Computed values

1. tetragonal InGaAl2Sb4 in #115: LDA (remark: doubtful: it includes the strain energy of another functional's geometry) formation energy -0.12 eV per atom
2. tetragonal MgGaP in #129: SevenNet-l3i5 (machine-learned potential) bulk modulus B_0 54 GPa